DFT results

Formula; Symmetry; System; Method; Remark; Result
amorphous Ga-Zn oxide (Ga:Zn = 1:5); -; "Ga atom (bonded to 4 O; 3.57 Å from the defect) at an O vacancy (charge 0; the missing O was bonded to 4 Zn; nearest metals Zn at 1.5 Å, Zn at 1.7 Å, Zn at 2.4 Å, Zn at 2.9 Å and Zn at 3.0 Å)"; r2SCAN; "such values missed their lab check; a learned potential made the glass; includes a lasting rearrangement of the glass; the sign means little, as η is near 1"; "C_Q(⁷¹Ga) 14.9 MHz; ηQ 0.99"
bare Au(111) surface; -; ordered monolayer of the sulfonic acid C12H26O3S (R-SO3H → RSO3* + ½ H2, R = dodecyl), 3.43 molecules per nm², 1 per cell; r2SCAN+rVV10 on rev-vdW-DF2 geometries; "not checked against measurements; without the herringbone reconstruction"; "ΔE_rxn per molecule (vs uncoated surface + gas, negative if favourable) -1.11 eV; work function of the unfunctionalized surface 5.26 eV"
the reaction Sc(MeCp)3(g) + SiH3Cl(g) → ScSi(s) + 3 cyclo[C(CH2)CHCHCHCH](g) + 5/2 H2(g) + HCl(g); -; -; ωB97M(2) with measured sublimation enthalpies and rev-vdW-DF2's formation energy of the solid; the same calculation in ωB97M-V missed its lab check; ΔH(298 K) of reaction 6.18 eV
bare W(110); -; "Ga atom (in C2H6Ga; bonded to 2 C, and to 4 W of the surface) of the adsorbed product of the step GaMe3 → GaMe2* + Me*, coverage 0.88 per nm²"; r2SCAN+rVV10; the product may have lower forms; "shortest Ga–C bond length 1.97 Å; maximum Ga–C bond length 2.04 Å; distance from Ga to the nearest surface W atom 2.61 Å; max. Ga-W bond length (adsorbate-substrate) 3.12 Å; z − z(top heavy atom of the adsorbate-free surface) 2.1 Å"
Al; Fm-3m; randomly placed Ta atoms on Al sites, 12.0 per 100 lattice sites; r2SCAN on PBEsol geometries; -; N(EF) 0.42 states/(eV atom)
alpha-alumina; R-3c; Al-site Ru, charge +1, spin 1, about C1 symmetry, nucleus: O with 3 Al at 1.89 to 2.06 Å and 1 Ru at 1.98 Å, 1.98 Å from the atom with the most spin; DD-PBE0 on HSE06 geometries; -; "¹⁷O isotropic hyperfine coupling constant -2.77 MHz; anisotropic ¹⁷O hyperfine coupling constant b (A∥ = a + 2b) -3.62 MHz; e²qQ/h for ¹⁷O -3.21 MHz; net unpaired spin inside the atomic Voronoi polyhedron 0.052 electrons"
bixbyite indium oxide; Ia-3; vacancy-Sn pair (v_In–Sn_In), on the In site with 6 O neighbours at a mean 2.18 Å and the In site with 6 O neighbours at a mean 2.19 Å, net spin 1 μB at charge +1 and 0 μB at charge 0; HISS; "one charge is never the lowest (negative U); the host also self-traps holes; such values missed their lab check"; vertical transition energy for radiative hole capture, initial charge state 0 0.78 eV
α-quartz SiO2(0001) with a geminal silanol density of 9.7 nm⁻²; -; "Si atom (in SiH3; bonded to 3 H, and to O of the surface) of the adsorbed product of the step O-H* + SiH3(NiPr2) → O-SiH3* + HNiPr2, coverage 0.70 per nm²"; r2SCAN ΔSCF on r2SCAN+rVV10 geometries; "its lab check passed, but had no case like this; the product may have lower forms"; "Si 2p3/2 core-level binding energy (CLBE, from the surface's pre-adsorption vacuum level, aligned to one measured peak) 107.37 eV; Si 2p3/2 core-level shift with respect to the substrate line -1.32 eV; initial-state part of BE(Si 2p3/2) − BE(substrate Si 2p3/2) -1.45 eV; final-state component of the Si 2p3/2 CLS (referenced to the substrate line) 0.13 eV"
HfO2 on Si(001); -; "Si dangling bond (backed by three Si) with added Cl (charge 0; at the interface; nearest its centre are Cl at 1.1 Å, Si at 1.1 Å and Si at 2.8 Å) in a stack"; PBEsol on HSE06 geometries; "atoms' shifts narrowly missed their lab check; one small model of the interface"; "defect-induced Si 2p core-level binding-energy shift without final-state effects, for an individual atom 4.4 Å from the defect centre 0.05 eV; defect-induced Si 2p core-level binding-energy shift without final-state effects, for an individual atom 4.5 Å from the defect centre 0.01 eV; defect-induced Si 2p core-level binding-energy shift without final-state effects, for an individual atom 4.9 Å from the defect centre -0.01 eV"
HfO2(-111) (monoclinic, fluorinated, F coverage 18.3 nm⁻²); -; "surface Hf atom (bonded to 4 F and 4 O; 2.2 Å below the adsorbate-free surface's top heavy atom) beside intact adsorbed H2O, coverage 0.76 per nm²"; PBEsol ΔSCF on r2SCAN+rVV10 geometries; "its lab check passed, but had no case like this; the surface is metastable, as it has a lower form; its calibration, in a metal, may not carry over; a bond of the surface opens; less sure for a transition metal in a compound"; Hf 4f7/2 core-level binding energy (CLBE, from the surface's pre-adsorption vacuum level, aligned to one measured peak) 24.38 eV
(110) MgF2; -; ligand transfer F* + Ga(NMe2)3 → NMe2* + GaF(NMe2)2, which hands NMe2 to a top Mg atom (originally bonded to 5 F), 1.58 nm² cell; r2SCAN+rVV10; -; "ZPVE correction to the activation barrier from the adsorbed state -0.02 eV; ZPE(TS) − ZPE(separated reactants) -0.03 eV; ΔZPE_ads (before reaction) -0.01 eV; ZPE(separated products) − ZPE(separated reactants) -0.03 eV"
hydroxylated anatase-phase TiO2 (001), terminal OH site density 4.7 per nm²; -; reaction O-H* + AlMe2(OiPr) → O-AlMe(OiPr)* + CH4 (first ligand exchange), 1.28 nm² cell; RPBE//r2SCAN+rVV10; not checked against measurements; "ΔE_ads before reaction (negative if bound) 0.01 eV; reaction energy with both reactants and products at infinite separation -1.21 eV; reaction energy ΔE, separated reactants → separated products, at the most favorable site found -2.43 eV; product-complex energy relative to the separated reactants (products adsorbed, not yet desorbed) -1.12 eV; desorption energy of the gas-phase product -0.09 eV"
Ir(111), with a quarter layer of O in fcc hollows (2×2); -; "surface Ir atom (bonded to H and 9 Ir; 1.2 Å below the adsorbate-free surface's top heavy atom) beside reacted AlH3(NMe3) (split into C3H11AlN (on Ir and O) and H (on Ir)), coverage 0.98 per nm²"; r2SCAN ΔSCF on r2SCAN+rVV10 geometries; "its lab check passed, but had no case like this; other products may be lower"; "Ir 4f7/2 core-level binding energy (CLBE, Fermi-level reference, aligned to one measured peak) 60.44 eV; Ir 4f7/2 core-level shift with respect to the substrate line -0.37 eV; initial-state part of BE(Ir 4f7/2) − BE(substrate Ir 4f7/2) -0.53 eV; final-state component of the Ir 4f7/2 CLS (referenced to the substrate line) 0.16 eV"
palladium; Fm-3m; in tension along [100], other stresses relaxed; r2SCAN; a lower, probably false magnetic state was set aside; "transverse strain along [010] at 1% tensile strain -0.4 %; transverse strain along [010] at 2.5% tensile strain -1.0 %; transverse strain along [010] at 5% tensile strain -2.0 %"
amorphous InGaZnO4 with 6.9 OH per nm²; -; "N atom (in C12H33N4Zr; bonded to H, 2 C and Zr) of reacted Zr(NEtMe)4 (turned into C12H33N4Zr (with H from the slab, on Ga and O)), coverage 0.43 per nm²"; HSE06 ΔSCF on r2SCAN+rVV10 geometries; "its lab check passed, but had no case like this; one small patch, and a learned potential made the glass; the surface is metastable, as it has a lower form; other products may be lower"; N 1s core-level binding energy (CLBE, from the surface's pre-adsorption vacuum level, aligned to one measured peak) 404.45 eV
subsurface interstitial F under the Ni-terminated δ-Ni2Si(100) surface; -; axes b < a < c, the most weakly bound atom of an adsorbed layer of 9.6 F atoms/nm² (5 per cell), with the others left on the surface, most stable site up to 2.15 Å deep; rev-vdW-DF2; "this method missed its lab check on pure metals; the layer reconstructs the surface, and other reconstructions may be lower; a whole plane shifted sideways, so it may depend on the slab's size; reference state: metastable, as a structure with another adatom moved lies lower"; energy difference ΔE with respect to F at the surface adsorption site 2.46 eV